{"formula": "NbC", "sg": "Fm-3m", "case": "Zn migration by the vacancy mechanism, on C's site, paired with a vacancy of C", "xc": "optB86b-vdW on r2SCAN geometries", "remark": "not checked against measurements; activation energies built on it missed their lab check", "3D migration barrier [eV]": 2.70, "highest saddle-point energy for solute jumps, relative to the most stable solute–vacancy pair [eV]": 2.70}
{"formula": "diffusion of the pair of substitutional S and a vacancy on Al sites along the Σ5 (310)[001] symmetric tilt grain boundary in CsCl-type RhAl", "xc": "DFT-PBEsol", "remark": "not checked against measurements", "barrier height for diffusive migration along [001] [eV]": 1.60, "barrier height for diffusive migration along [1-30] [eV]": 4.41, "lowest-direction migration energy relative to bulk [eV]": -0.52, "migration barrier in the easiest direction minus the bulk's, plus the segregation energy [eV]": -2.86}
{"formula": "ZrSi2", "sg": "Cmcm", "case": "K migration by the vacancy mechanism, on Si's site, paired with a vacancy of Si, axes c < a < b", "xc": "optB86b-vdW on r2SCAN geometries", "remark": "not checked against measurements; activation energies built on it missed their lab check", "energy barrier for migration parallel to [100] [eV]": 1.74, "upper estimate of the hopping barrier for two-dimensional migration within the (010) plane [eV]": 1.77, "upper bound on the migration barrier for three-dimensional diffusion [eV]": 3.04, "highest saddle-point energy for solute jumps, relative to the most stable solute–vacancy pair [eV]": 1.74}
{"formula": "diffusion of the pair of substitutional La and a vacancy on Hf sites along the (100) twin boundary in monoclinic HfO2", "case": "charge -5", "xc": "DFT-PBEsol", "remark": "the same calculation in r2SCAN missed its lab check; no finite-size charge correction", "barrier height for diffusive migration along [010] [eV]": 3.51, "barrier height for diffusive migration along [001] [eV]": 3.45, "lowest-direction migration energy relative to bulk [eV]": 0.06}
{"formula": "iridium monosilicide (IrSi)", "sg": "Pnma", "case": "iridium vacancy hopping, self-diffusion, directions indexed in the cell with b the shortest and c the longest axis", "xc": "optB86b-vdW on r2SCAN geometries", "remark": "not checked against measurements; an upper bound; activation energies built on it missed their lab check", "3D migration barrier [eV]": 2.65}
{"formula": "zirconium carbide (ZrC)", "sg": "Fm-3m", "case": "vacancy-assisted bismuth migration, Zr-site substitutional–vacancy pair, vacancy also on the Zr site", "xc": "optB86b-vdW on r2SCAN geometries", "remark": "not checked against measurements; an upper bound; a lower path may be missing; activation energies built on it missed their lab check", "3D migration barrier [eV]": 6.08, "highest saddle-point energy for solute jumps, relative to the most stable solute–vacancy pair [eV]": 4.34}
{"formula": "Pd2Si", "sg": "P-62m", "case": "In migration by the interstitial mechanism", "xc": "DFT-r2SCAN", "remark": "not checked against measurements", "energy barrier for migration parallel to [001] [eV]": 2.83, "solution energy at the highest saddle point, relative to bulk In [eV]": 3.24}
{"formula": "MoN", "sg": "Pnma", "case": "Cd migration by the interstitial mechanism, axes b < c < a", "xc": "PBEsol on r2SCAN geometries", "remark": "not checked against measurements; the perfect host can distort, which makes this less sure", "energy barrier for migration parallel to [010] [eV]": 2.59, "migration barrier within the (001) plane [eV]": 2.94, "3D migration barrier [eV]": 2.94, "solution energy at the highest saddle point, relative to bulk Cd [eV]": 13.84, "relative energy of the true interstitial configuration, referenced to the most stable configuration with the atom on a host site [eV]": 1.85, "direct interstitial hopping barrier (no intermediate substitutional configuration) [eV]": 1.25}
{"formula": "theta-alumina", "case": "diffusion of interstitial gallium, path: the lowest for long-range travel along one line, charge +3", "xc": "DFT-PBEsol", "remark": "not checked against measurements", "migration barrier [eV]": 0.59}
{"formula": "diffusion of the interstitial H along the (11-22) twin boundary in WC-type TaN", "xc": "DFT-r2SCAN", "remark": "not checked against measurements", "barrier height for diffusive migration along [1-100] [eV]": 2.49, "barrier height for diffusive migration along [11-2-3] [eV]": 0.38, "lowest-direction migration energy relative to bulk [eV]": -1.75, "migration barrier in the easiest direction minus the bulk's, plus the segregation energy [eV]": -3.27}
{"formula": "HfC", "sg": "Fm-3m", "case": "Ga migration by the vacancy mechanism, on C's site, paired with a vacancy of C", "xc": "RPBE on r2SCAN geometries", "remark": "not checked against measurements; activation energies built on it missed their lab check", "3D migration barrier [eV]": 3.03, "highest saddle-point energy for solute jumps, relative to the most stable solute–vacancy pair [eV]": 2.14}
{"formula": "rhombohedral lanthanum aluminate", "case": "diffusion of interstitial argon, path: the lowest for long-range travel, charge 0", "xc": "DFT-PBEsol", "remark": "not checked against measurements", "migration barrier [eV]": 0.98}
{"formula": "TiTaN2", "sg": "I4_1/amd", "case": "diffusion of interstitial silicon, chemically ordered alloy", "xc": "DFT-r2SCAN", "remark": "not checked against measurements; sensitive to the numerical settings", "energy barrier for migration parallel to [100] [eV]": 1.51, "3D migration barrier [eV]": 1.80, "solution energy at the highest saddle point, relative to bulk Si [eV]": 9.43, "direct interstitial hopping barrier (no intermediate substitutional configuration) [eV]": 1.17}
{"formula": "Ta4N3", "sg": "I4/mmm", "case": "diffusion of interstitial molybdenum, defect rock salt, vacancies ordered", "xc": "optB86b-vdW on r2SCAN geometries", "remark": "not checked against measurements; a lower path may be missing", "3D migration barrier [eV]": 2.63, "solution energy at the highest saddle point, relative to bulk Mo [eV]": 10.63}
{"formula": "niobium trialuminide (NbAl3)", "sg": "I4/mmm", "case": "vacancy-assisted iron migration, Al-site substitutional–vacancy pair, vacancy also on the Al site", "xc": "RPBE on r2SCAN geometries", "remark": "not checked against measurements; activation energies built on it missed their lab check", "migration barrier within the (001) plane [eV]": 1.09, "upper bound on the migration barrier for three-dimensional diffusion [eV]": 1.21, "highest saddle-point energy for solute jumps, relative to the most stable solute–vacancy pair [eV]": 1.09}
{"formula": "diffusion of the Mo self-interstitial along the coincidence interface of tetragonal MoSi2(110) with Ti-terminated TiN(111)", "case": "4:9 lattice match, 0.1° rotation, strains of 0.9% and 0.6% in TiN", "xc": "DFT-r2SCAN", "remark": "this method missed its lab check; an idealized interface; may depend on the cell's width; the defect's lowest form includes an antisite, and might come apart; a path might leave an antisite behind", "barrier height for diffusive migration along [-111] [eV]": 2.18, "Em (in-plane, ⊥ [-111]) [eV]": 2.18, "lowest-direction migration energy relative to bulk [eV]": 0.79, "migration barrier in the easiest direction minus the bulk's, plus the segregation energy [eV]": -2.05}
{"formula": "ruthenium monosilicide (RuSi)", "sg": "Pm-3m", "case": "vacancy-assisted platinum migration, Si-site substitutional–vacancy pair, vacancy also on the Si site", "xc": "DFT-r2SCAN", "remark": "not checked against measurements; an upper bound; activation energies built on it missed their lab check", "3D migration barrier [eV]": 2.58, "highest saddle-point energy for solute jumps, relative to the most stable solute–vacancy pair [eV]": 1.63}
{"formula": "diffusion of the pair of substitutional Cl and a vacancy on Si sites along the coincidence interface of tetragonal WSi2(110) with Ti-terminated TiN(111)", "case": "4:9 lattice match, 0.2° rotation, strains of 1.2% and 0.4% in TiN", "xc": "DFT-PBEsol", "remark": "the same calculation in r2SCAN missed its lab check; an idealized interface", "barrier height for diffusive migration along [-111] [eV]": 3.73, "Em (in-plane, ⊥ [-111]) [eV]": 3.73, "lowest-direction migration energy relative to bulk [eV]": 2.36, "migration barrier in the easiest direction minus the bulk's, plus the segregation energy [eV]": 0.06}
{"formula": "zirconium diboride (ZrB2)", "sg": "P6/mmm", "case": "diffusion of interstitial beryllium", "xc": "DFT-r2SCAN", "remark": "not checked against measurements", "migration barrier within the (001) plane [eV]": 1.52, "3D migration barrier [eV]": 1.76, "relative energy of the true interstitial configuration, referenced to the most stable configuration with the atom on a host site [eV]": 0.11, "direct interstitial hopping barrier (no intermediate substitutional configuration) [eV]": 1.41}
{"formula": "titanium nitride (TiN)", "sg": "Fm-3m", "case": "vacancy-assisted bismuth migration, Ti-site substitutional–vacancy pair, vacancy also on the Ti site", "xc": "RPBE on r2SCAN geometries", "remark": "not checked against measurements; activation energies built on it missed their lab check", "3D migration barrier [eV]": 3.26, "highest saddle-point energy for solute jumps, relative to the most stable solute–vacancy pair [eV]": 2.13}
{"formula": "VN", "sg": "P-6m2", "case": "Mg migration by the interstitial mechanism", "xc": "RPBE on r2SCAN geometries", "remark": "not checked against measurements", "energy barrier for migration parallel to [001] [eV]": 1.34, "3D migration barrier [eV]": 1.43, "solution energy at the highest saddle point, relative to bulk Mg [eV]": 11.35}
{"formula": "titanium silicon carbide (Ti3SiC2)", "sg": "P6_3/mmc", "case": "vacancy-assisted magnesium migration, Si-site substitutional–vacancy pair, vacancy also on the Si site", "xc": "PBEsol on r2SCAN geometries", "remark": "not checked against measurements; activation energies built on it missed their lab check", "migration barrier within the (001) plane [eV]": 1.11, "highest saddle-point energy for solute jumps, relative to the most stable solute–vacancy pair [eV]": 1.11}
{"formula": "Ni2Al3", "sg": "P-3m1", "case": "vacancy-assisted bismuth migration, Al-site substitutional–vacancy pair, vacancy also on the Al site", "xc": "PBEsol on r2SCAN geometries", "remark": "not checked against measurements; an upper bound; activation energies built on it missed their lab check", "migration barrier within the (001) plane [eV]": 1.77, "upper bound on the migration barrier for three-dimensional diffusion [eV]": 2.41, "highest saddle-point energy for solute jumps, relative to the most stable solute–vacancy pair [eV]": 0.93}
{"formula": "dinickel silicide (Ni2Si)", "sg": "Pnma", "case": "vacancy-assisted platinum migration, at a Ni lattice site with a paired Ni vacancy, cell axes ordered b < a < c", "xc": "RPBE on r2SCAN geometries", "remark": "not checked against measurements; activation energies built on it missed their lab check", "energy barrier for migration parallel to [010] [eV]": 1.20, "upper estimate of the hopping barrier for two-dimensional migration within the (100) plane [eV]": 1.30, "upper bound on the migration barrier for three-dimensional diffusion [eV]": 1.47, "highest saddle-point energy for solute jumps, relative to the most stable solute–vacancy pair [eV]": 0.92}
{"formula": "nickel disilicide (NiSi2)", "sg": "Fm-3m", "case": "vacancy-assisted silver migration, Si-site substitutional–vacancy pair, vacancy also on the Si site", "xc": "RPBE on r2SCAN geometries", "remark": "not checked against measurements; an upper bound; activation energies built on it missed their lab check", "3D migration barrier [eV]": 1.12, "highest saddle-point energy for solute jumps, relative to the most stable solute–vacancy pair [eV]": 0.82}
{"formula": "zinc-blende gallium phosphide", "case": "diffusion of interstitial antimony, path: the lowest for long-range travel, charge +1", "xc": "DFT-r2SCAN", "remark": "not checked against measurements", "migration barrier [eV]": 1.26}
{"formula": "titanium disilicide (TiSi2)", "sg": "Cmcm", "case": "diffusion of interstitial niobium, b > c > a", "xc": "PBEsol on r2SCAN geometries", "remark": "not checked against measurements", "migration barrier within the (010) plane [eV]": 1.88, "3D migration barrier [eV]": 3.30, "solution energy at the highest saddle point, relative to bulk Nb [eV]": 6.41, "relative energy of the true interstitial configuration, referenced to the most stable configuration with the atom on a host site [eV]": 0.92, "direct interstitial hopping barrier (no intermediate substitutional configuration) [eV]": 2.31}
{"formula": "vacancy-mediated diffusion of substitutional Zr paired with a vacancy on the Ru sublattice along the Σ3 (112)[1-10] symmetric tilt boundary of CsCl-type RuAl", "xc": "DFT-r2SCAN", "remark": "not checked against measurements; a path might leave an antisite behind", "barrier height for diffusive migration along [1-10] [eV]": 2.76, "barrier height for diffusive migration along [11-1] [eV]": 3.95, "lowest-direction migration energy relative to bulk [eV]": 0.23, "migration barrier in the easiest direction minus the bulk's, plus the segregation energy [eV]": -0.98}
{"formula": "α-quartz GeO2", "sg": "P3121", "case": "Hf migration by the interstitial mechanism, path: the lowest for long-range travel along one line, charge +4", "xc": "DFT-PBEsol", "remark": "not checked against measurements", "migration barrier [eV]": 1.05}
{"formula": "niobium disilicide (NbSi2)", "sg": "P6_222", "case": "vacancy-assisted rhenium migration, Nb-site substitutional–vacancy pair, vacancy also on the Nb site", "xc": "optB86b-vdW on r2SCAN geometries", "remark": "not checked against measurements; activation energies built on it missed their lab check", "energy barrier for migration parallel to [001] [eV]": 5.11, "upper bound on the migration barrier for three-dimensional diffusion [eV]": 5.26, "highest saddle-point energy for solute jumps, relative to the most stable solute–vacancy pair [eV]": 5.04}
{"formula": "Mo3Al", "sg": "Pm-3n", "case": "Na migration by the vacancy mechanism, on Mo's site, paired with a vacancy of Mo", "xc": "RPBE on r2SCAN geometries", "remark": "not checked against measurements; an upper bound; activation energies built on it missed their lab check", "energy barrier for migration parallel to [010] [eV]": 3.77, "upper bound on the migration barrier for three-dimensional diffusion [eV]": 4.35, "highest saddle-point energy for solute jumps, relative to the most stable solute–vacancy pair [eV]": 2.02}
{"formula": "diffusion of the Ni self-interstitial along the coincidence interface of NiAl(110) with N-terminated wurtzite AlN(000-1)", "case": "8:11 lattice match, 12.4° rotation, strains of 3.7% and -2.7% in AlN", "xc": "RPBE", "remark": "the same calculation in r2SCAN missed its lab check; an idealized interface; a path might leave an antisite behind; may depend on the cell's width", "barrier height for diffusive migration along [001] [eV]": 1.82, "lowest-direction migration energy relative to bulk [eV]": 0.95, "migration barrier in the easiest direction minus the bulk's, plus the segregation energy [eV]": -2.08}